DFT results

CuTe2Cl (space group P21/c); PBE+D3(BJ); average nearest-neighbor distance at the 2-coordinate Cl site 2.348 Å